First-principles data

- hexagonal Cu3BiO4 (P63/mmc): MACE-MPA-0 (machine-learned potential) (remark: doubtful: it includes the strain energy of another functional's geometry) energy of formation -0.68 eV per atom
- rhombohedral Sr3In2O4Te2 (R-3m): rVV10 energy of formation -1.76 eV per atom